First-principles data

PET-OMat-S (machine-learned potential) run on Ce3LiNa2S6 in C2/m finished: formation energy = -1.75 eV per atom